DFT results

1. InAsSe3 [C2/m, monoclinic], F dopant on a Se site, Wyckoff site 4i, x = 0.32, y = 0, z = 0.41: r2SCAN+rVV10 with HSE06 band edges trap level E_t − E_v (0/+) 0.83 eV, trap depth E_c − E_t (0/+) 0.05 eV
2. SrGa2O4 [P21/c, monoclinic], Cl dopant on an O site, on the 4e position, fractional coordinates 0.15, 0.24, 0.08: r2SCAN with HSE06 band edges trap level E_t − E_v (-/+) 4.16 eV, trap depth E_c − E_t (-/+) 0.77 eV
3. ordered Ga0.2Al0.8Sb [Imm2, orthorhombic], native Al interstitial: r2SCAN+rVV10 with HSE06 band edges (remark: further charges may be stable) trap level E_t − E_v (0/+) 1.58 eV, trap depth E_c − E_t (0/+) 0.02 eV
4. YMgAlSe4 [Imma], Al vacancy: HSE06 trap level E_t − E_v (2+/3+) 0.10 eV, trap depth E_c − E_t (2+/3+) 1.30 eV, trap level E_t − E_v (+/2+) 0.23 eV, trap depth E_c − E_t (+/2+) 1.17 eV, trap level E_t − E_v (3-/+) 0.97 eV, trap depth E_c − E_t (3-/+) 0.43 eV
5. Ba2YTaO6 [I4/m], N on O's site, site 4e at 0 0 0.26: HSE06 trap level E_t − E_v (2+/3+) 0.96 eV, trap depth E_c − E_t (2+/3+) 4.10 eV, trap level E_t − E_v (0/2+) 1.71 eV, trap depth E_c − E_t (0/2+) 3.35 eV, trap level E_t − E_v (-/0) 1.94 eV, trap depth E_c − E_t (-/0) 3.12 eV
6. MgCdZn2Te4 [I-42m, tetragonal], Li dopant on a Cd site: HSE06 (remark: further charges may be stable) trap level E_t − E_v (-/0) 0.07 eV, trap depth E_c − E_t (-/0) 2.17 eV
7. K2Ca6Si4O15 [P2/c, monoclinic], Si vacancy, Wyckoff site 4g, x = 0.22, y = 0.21, z = 0.24: r2SCAN with HSE06 band edges trap level E_t − E_v (4-/3-) 3.73 eV, trap depth E_c − E_t (4-/3-) 2.93 eV
8. PbTiO3 [C2/c, monoclinic], F dopant on an O site, 8f site, fractional coordinates 0.14, 0.22, 0.85: HSE06 trap level E_t − E_v (0/+) 3.27 eV, trap depth E_c − E_t (0/+) 0.58 eV
9. Ag3Cu3P2S8 [P1, triclinic], H interstitial defect: DD-RSH-CAM trap level E_t − E_v (-/+) 1.66 eV, trap depth E_c − E_t (-/+) 1.12 eV
10. Hf7TiO16 [P1], O vacancy, site 1a at 0.36 0.12 0.3: DD-RSH-CAM (remark: further charges may be stable) trap level E_t − E_v (+/2+) 4.26 eV, trap depth E_c − E_t (+/2+) 1.67 eV, trap level E_t − E_v (0/+) 4.39 eV, trap depth E_c − E_t (0/+) 1.54 eV
11. wurtzite GaN [P63mc], C on N's site next to Li on Ga's site: HSE06 (remark: C_N–Li_Ga(+3) can rearrange into a lower defect; C_N–Li_Ga can rearrange into a lower defect) trap level E_t − E_v (+/3+) 1.43 eV, trap depth E_c − E_t (+/3+) 1.77 eV
12. rock-salt RbH [Fm-3m, cubic], Dy dopant on a Rb site: r2SCAN+rVV10 with HSE06 band edges (remark: further charges may be stable; 4f levels left out) trap level E_t − E_v (+/2+) 2.67 eV, trap depth E_c − E_t (+/2+) 1.23 eV, trap level E_t − E_v (0/+) 3.60 eV, trap depth E_c − E_t (0/+) 0.30 eV
13. ordered CdTe0.75Se0.25 [P-43m, cubic], N dopant on a Te site: HSE06 trap level E_t − E_v (-/0) 0.08 eV, trap depth E_c − E_t (-/0) 1.36 eV
14. ordered Mg0.5Zn0.5Se [Pmn21, orthorhombic], Se antisite on the Zn site: r2SCAN+rVV10 with HSE06 band edges trap level E_t − E_v (2-/-) 1.98 eV, trap depth E_c − E_t (2-/-) 1.03 eV
15. cubic perovskite CsCaF3, native Ca interstitial: r2SCAN with HSE06 band edges trap level E_t − E_v (+/2+) 7.72 eV, trap depth E_c − E_t (+/2+) 1.52 eV
16. SbSe2 [C2/m, monoclinic], F dopant on a Se site, Wyckoff site 4i, x = 0.35, y = 0, z = 0.4: r2SCAN+rVV10 with HSE06 band edges trap level E_t − E_v (-/+) 1.06 eV, trap depth E_c − E_t (-/+) 0.15 eV
17. CsTmZnSe3 [Cmcm], Se vacancy, site 8f at 0 0.38 0.56: HSE06 (remark: further charges may be stable; 4f levels left out) trap level E_t − E_v (+/2+) 1.23 eV, trap depth E_c − E_t (+/2+) 1.83 eV, trap level E_t − E_v (0/+) 1.31 eV, trap depth E_c − E_t (0/+) 1.76 eV
18. CuGa2AsTe2 [I-4m2, tetragonal], Te antisite on the As site: HSE06 trap level E_t − E_v (0/+) 0.94 eV, trap depth E_c − E_t (0/+) 0.00 eV
19. ordered Ga0.5Al0.5Sb [R3m, rhombohedral], H interstitial defect: r2SCAN+rVV10 with HSE06 band edges trap level E_t − E_v (-/+) 0.40 eV, trap depth E_c − E_t (-/+) 0.65 eV
20. Mg3WN4 [Pmn21, orthorhombic], W antisite on the N site, Wyckoff position 2a (0, 0.83, 0.14): HSE06 (remark: further charges may be stable) trap level E_t − E_v (+/2+) 2.74 eV, trap depth E_c − E_t (+/2+) 2.08 eV, trap level E_t − E_v (-/+) 3.42 eV, trap depth E_c − E_t (-/+) 1.41 eV, trap level E_t − E_v (2-/-) 3.99 eV, trap depth E_c − E_t (2-/-) 0.84 eV
21. calcite-type ZnCO3, S dopant on an O site: r2SCAN with HSE06 band edges (remark: further charges may be stable) trap level E_t − E_v (0/+) 1.25 eV, trap depth E_c − E_t (0/+) 4.57 eV
22. cubic Sc2O3 [Ia-3, cubic], defect pair of a Zr dopant on a Sc site and a Sc vacancy: PBE0 (remark: at or just beyond a band edge in HSE06) trap level E_t − E_v (4-/2-) 6.19 eV, trap depth E_c − E_t (4-/2-) 0.26 eV
23. alpha-Al2O3 [R-3c, rhombohedral], defect pair of a Zn dopant on an Al site and a Cu interstitial defect: PBE0 (remark: the host may rearrange around Zn_Al–Cu_i(-2); Zn_Al–Cu_i can rearrange into a lower defect) trap level E_t − E_v (2-/0) 7.92 eV
24. Ba4In2Te2Se5 [P4/mbm, tetragonal], Sn dopant on an In site: r2SCAN+rVV10 with HSE06 band edges trap level E_t − E_v (0/+) 1.43 eV, trap depth E_c − E_t (0/+) 1.24 eV, trap level E_t − E_v (-/0) 1.68 eV, trap depth E_c − E_t (-/0) 0.99 eV